Simulation summary

Calculations on ThCr2Si2-type SrCo2Si2 with r2SCAN meta-GGA yield an enthalpy of formation of -0.46 eV/atom.

With r2SCAN meta-GGA, we obtain for Sc2MgHfP4 (P2/m, No. 10) an enthalpy of formation of -1.36 eV/atom.

With r2SCAN meta-GGA, we obtain for Y2RhAu (P4/mmm) an enthalpy of formation of -0.89 eV/atom.

With r2SCAN meta-GGA, we obtain for AlNpO3 (R-3c) an enthalpy of formation of -3.44 eV/atom.

Calculations on Ta3Fe3N (Fd-3m, No. 227) with r2SCAN meta-GGA yield an enthalpy of formation of -0.51 eV/atom.

Calculations on La4IrZn (F-43m, No. 216) with r2SCAN meta-GGA yield an enthalpy of formation of -0.46 eV/atom.

Calculations on YPd4Ge12 (Im-3, No. 204) with r2SCAN meta-GGA yield an enthalpy of formation of -0.20 eV/atom.

Calculations on RaPr2PdO5 (P4/mbm) with r2SCAN meta-GGA yield an enthalpy of formation of -2.80 eV/atom.

With r2SCAN meta-GGA, we obtain for Co3Ni2Ir6 (P-1, No. 2) an enthalpy of formation of 0.04 eV/atom.

Calculations on V3Ni20B6 (Fm-3m, No. 225) with r2SCAN meta-GGA yield an enthalpy of formation of -0.31 eV/atom.

With r2SCAN meta-GGA, we obtain for NaPu(HF2)2F2 (P21/c) an enthalpy of formation of -2.90 eV/atom.

Calculations on Nb3MoMn2 (P4/mmm) with r2SCAN meta-GGA yield an enthalpy of formation of 0.01 eV/atom.